Simulation summary

Calculations on CdGe2SiS5 (Cm) with PBE yield a density ρ of 3.954 g/cc, an average nearest-neighbour interatomic distance of 2.393 Å, a unit cell dimension a of 11.71 Å, a b lattice parameter of 5.351 Å, a c lattice constant of 8.261 Å and a lattice angle β of the conventional cell of 133.7 degrees. With PBE, we obtain for CuAl3 (P63/mmc) a mean density of states in a window of roughly ±0.2 eV centred on E_F of 0.424 states/eV per atom.